Simulation summary

At the r2SCAN+rVV10 level, Cu2MnGaSe4 (space group I-42m, #121) shows an electronic density of states near the Fermi level (within about 0.4 eV) of 0.398 states/eV per atom, a spin polarisation in the vicinity of the Fermi level of 55.97 % and a maximum local spin moment of 4.254 Bohr magnetons.
At the PET-OMAD-S (machine-learned potential) level, La2CuAuIn6 (space group Amm2) shows an E_form of -0.4 eV atom⁻¹.
At the PBEsol level, ordered Ba0.25Sr0.5Ca0.25Zr0.5Ti0.5O3 (space group R3m, #160) (remark: doubtful: the cell and its end members may not have kept one structure) shows a mixing energy relative to BaSr3Zr2Ti2O12 and BaCa3Zr2Ti2O12 in the R3m structure of -0.075 meV per atom.
At the PBEsol level, the Ra_Rb defect (site 1 of 2) in hexagonal rubidium hexafluorogermanate (space group P63mc, #186) (1/8 substitution) (remark: doubtful: two programs disagree under PBEsol) shows a net magnetic moment of the simulation cell (spin only) of 0.440 Bohr magnetons and a maximum local spin moment of 0.122 Bohr magnetons.
According to PET-OMat-S (machine-learned potential), Pd2CoNiSn8 (space group I4/mmm) has a G_Hill of 16.07 GPa, a VRH-averaged elastic modulus E of 44.97 GPa, a maximum phonon frequency at Γ (simulation cell) of 163.9 cm-1, a mixing energy relative to PdNiSn4 and PdCoSn4 in the P4/mmm structure of -2.825 meV per atom, a Poisson's ratio (Voigt–Reuss–Hill average) of 0.399 and a longitudinal wave velocity of the polycrystalline aggregate of 3.445 km s⁻¹.
At the r2SCAN level, As substituting for Si (6-fold site) in Nb10Si7 (space group P-31m) (1 in 14) shows a substitutional energy of -0.1 eV.
According to PBEsol, the Mn_Al defect in chalcopyrite copper aluminum telluride (1/10 substitution) (remark: doubtful: the moment doesn't fit the electron count, so bands are partly filled on this k-mesh) has a net magnetic moment of the simulation cell (spin only) of 4.101 Bohr magnetons and a maximum local spin moment of 3.996 Bohr magnetons.
At the LDA level, ZrScAl6 (space group Fm-3m, #225) (remark: doubtful: it includes the strain energy of another functional's geometry) shows a mixing energy relative to ScAl3 and ZrAl3 in the Pm-3m structure of -8.93 meV per atom.